diamond cubic silicon, Cd_Si center, charge state -1, total spin 1/2, point group approx. Cs / r2SCAN on HSE06 geometries (remark: sensitive to the k-mesh) / spin population summed over all Cd atoms: 0.11 electrons / spin population summed over all Si atoms: 0.89 electrons